| formula | symmetry | system | functional | remark | result |
|---|---|---|---|---|---|
| Tutton salt Tl2Zn(SO4)2·6H2O | - | (001) slab, top layer H (out of OH2), then half a plane of H, OH (out of OH2), 2 O, H, Tl, O, SH, O, O, H, ZnO2, H, O, O, SH, O, Tl, H, 2 O, OH2, 2 H, OH2 and 2 O | r²SCAN | - | occupied surface-state energy relative to the VBM 0.32 eV; half the trace of the surface stress tensor (tensile positive) 0.2 N/m |
| lonsdaleite silicon | - | point defect N_Si | r²SCAN with HSE06 band edges | - | E_ZPL (electron capture, initial charge 0) 0.51 eV; relaxation energy for electron capture in charge state 0 0.35 eV; ⟨ħω⟩ (e⁻ capture, initial q = 0) 12 meV; Huang–Rhys factor S (lower bound, electron capture, q = 0) 29.9; classical barrier for nonradiative electron capture in the 0 charge state 0.02 eV |
| cubic iron germanide | - | point defect v_Fe^0, Fe-rich conditions | r²SCAN | - | formation energy of the unrelaxed defect 0.71 eV; Δμ_tot 2 μ_B |
| Zr(PO4)F | C2/c | point defect Ta_Zr | r²SCAN with HSE06 band edges | - | zero-phonon transition energy for hole capture by the q = 0 defect 4.57 eV; Franck-Condon shift d_FC for capture of a hole by a center of charge 0 1.21 eV; mean phonon energy of the q → q + 1 hole-capture transition with q = 0 104 meV; lower limit of the Huang-Rhys parameter for hole capture at q = 0 11.6; classical barrier for nonradiative hole capture in charge state 0 2.33 eV; peak emission energy E_em for hole capture at charge 0 (if radiative) 3.36 eV |
| Ba2CoB6O12 | R-3 | (01-15) surface, ending in O over O and O, from the bulk band edges | HSE | - | ionization potential (IP) 6.21 eV |
| CaGa4O7 | C2/c | (100) surface, ending in O over Ga | r²SCAN | - | displacement of surface oxygen atoms away from the middle of the slab -0.09 Å |
| CdZnTe2 | Cm | interstitial Cd | r²SCAN+rVV10 with HSE06 band edges | - | emission FWHM at 300 K for hole capture in charge state 0 0.25 eV |
| Ta3SiC2 | P63/mmc | (0001) slab, top layer half a plane of Si, then Ta | r²SCAN | - | work function Φ 5.23 eV |
| MgCoP4O12 | C2/c | (100) surface, ending in O (out of PO) over half a plane of Co, O, P (out of PO) and O | r²SCAN+U | - | sphere-integrated magnetic moment of the topmost cobalt atoms 2.39 μ_B |
| Ca2SnO4 (calcium orthostannate) | Pbam | point defect Ni_Sn | r²SCAN with HSE06 band edges | further charges may be stable | number of unpaired spins in charge state +2 0.00; number of unpaired spins in charge state +1 1; number of unpaired spins in charge state 0 0.00; number of unpaired spins in charge state -1 1; number of unpaired spins in charge state -2 2 |
| GeS0.5Se0.5 | Pnma | disordered solid solution | r²SCAN+rVV10 | - | cell volume per atom 22.5 Å³ per atom |
| Sr2YInS5 | Cmc21 | (010) surface, ending in S over In | r²SCAN | - | theoretical surface bandgap E_g 1.76 eV |
| Sr2CaO3 | P-3m1 | interstitial O | r²SCAN with HSE06 band edges | - | emission FWHM at 300 K for hole capture in charge state -2 0.65 eV |
| Cu6TaNbSe8 | F-43m | N on Se's site, site 16e at 0.12 0.12 0.12 | DD-RSH-CAM | - | transition level ε(0/+) measured from the VBM 0.57 eV; transition level ε(0/+) measured down from the CBM 2.16 eV; transition level ε(-/0) measured from the VBM 1.20 eV; transition level ε(-/0) measured down from the CBM 1.54 eV |
| Sr2RuIrO6 (strontium ruthenium iridium oxide) | R-3 | (0001) slab, top layer SrO3, then Ru | r²SCAN | - | work function Φ 4.52 eV |
| MgZrNi2Bi2 | I-42d | (101) surface, ending in Ni over MgBi, from the bulk band edges | HSE | - | EA 3.57 eV |
| α-calcium fluoride | - | nearest-neighbor F_i–O_F pair | r²SCAN | O_F–F_i(+1) has rearranged away from the named sites | transition level ε(0/+) measured from the VBM 1.03 eV |
| ordered Ga0.25Al0.75N | Pm | point defect Fe_Ga, optimal growth conditions for forming the defect | r²SCAN with HSE06 band edges | - | ΔH_f (E_F = E_VBM + E_g/2) 1.39 eV |
| MgZrZnIn | Pmmm | (100) surface, ending in ZnIn over MgZr | r²SCAN | - | work function Φ 3.88 eV |
| Na2TiGeO5 | P4/nmm | (100) slab, top layer half a plane of Na, then O, from the bulk band edges | r²SCAN | - | ionization potential (IP) 6.02 eV |
| Ag25Bi3O18 (silver bismuth oxide) | P-3 | point defect v_O, Wyckoff position 6g (0.08, 0.17, 0.7), in equilibrium with the host's decomposition products | r²SCAN with HSE06 band edges | further charges may be stable; From another starting structure this defect rearranged the whole cell, so a lower form exists, its energies are upper limits, and its levels may be wrong | ΔE_f(q = 0) with the Fermi energy at the VBM 0.68 eV |
| mullite-type Bi2Al4O9 | - | (100) slab, top layer Bi, then AlO2 | r²SCAN | - | displacement of surface bismuth atoms away from the middle of the slab -0.07 Å |
| HgZnTe2 | I-42d | (110) surface, ending in Te over HgZn | r²SCAN+rVV10 | - | displacement of surface tellurium atoms away from the middle of the slab 0.22 Å |
| beta-silicon nitride | - | nearest-neighbor Ge_Si–Ge_Si pair | HSE | Ge_Si–Ge_Si(-4) has rearranged away from the named sites; Ge_Si–Ge_Si(-4) may not be converged; some electrons of Ge_Si–Ge_Si(-4) may be the host's own | transition level ε(4-/2-) measured from the VBM 5.53 eV; transition level ε(4-/2-) measured down from the CBM 0.24 eV |
| Pd3P2S8 | P-3m1 | (0001) surface, ending in S over P | r²SCAN+rVV10 | - | E_cleav 24.8 meV Å⁻²; half the trace of the surface stress tensor (tensile positive) 0.1 N/m |
| delta-strontium metasilicate | - | point defect Si_i | r²SCAN with HSE06 band edges | - | zero-phonon transition energy for hole capture by the q = +1 defect 4.06 eV; Franck-Condon shift d_FC for capture of a hole by a center of charge +1 3.10 eV |
| Mg2Ge3O8 | C2/m | point defect O_i | r²SCAN with HSE06 band edges | - | zero-phonon transition energy for hole capture by the q = -1 defect 4.02 eV; Franck-Condon shift d_FC for capture of a hole by a center of charge -1 2.60 eV; peak emission energy E_em for hole capture at charge -1 (if radiative) 1.41 eV; emission FWHM at 300 K for hole capture in charge state -1 0.97 eV |
| V5Al2C3 (vanadium aluminum carbide) | R-3m | (01-12) slab, top layer Al, then V, V, C and VC | r²SCAN | - | displacement of surface aluminum atoms away from the middle of the slab -0.17 Å |
| Mg2GaSbN4 | Pmn21 | point defect v_Ga | HSE | - | transition level ε(-/+) measured from the VBM 1.99 eV; transition level ε(-/+) measured down from the CBM 0.65 eV |
| C8H24F6N7NiP | P-1 | (010) slab, top layer 2 H, then H and C3H, from the bulk band edges | HSE | - | EA 0.58 eV |
| PtOF2 | Pca21 | Tb on Pt's site, in equilibrium with the phases into which the crystal would decompose | r²SCAN+rVV10 with HSE06 band edges | further charges may be stable | ΔH_f (E_F = E_VBM + E_g/2) 3.45 eV |
| double perovskite Ba2CaTeO6 | - | point defect v_O, optimal growth conditions for forming the defect | r²SCAN with HSE06 band edges | further charges may be stable | ΔH_f (E_F = E_VBM + E_g/2) 1.61 eV |